We ran HSE06 on r²SCAN geometries on an O atom (neighbours Ga at 1.85 Å (which has 4 O), Ga at 1.86 Å (4 O), Zn at 2.00 Å (4 O); 2.83 Å from the defect) at an O vacancy (charge +2; the missing O was bonded to 1 In and 2 Ga; nearest metals In at 2.1 Å, Ga at 2.6 Å, Ga at 2.7 Å, Ga at 2.8 Å and Zn at 3.0 Å) in InGaZnO<sub>4</sub> in the amorphous phase (remark: such values missed their lab check; a learned potential made the glass; includes a lasting rearrangement of the glass) and found that its nuclear quadrupole coupling constant C_Q of ¹⁷O is 5.37 MHz and its electric field gradient asymmetry parameter is 0.78.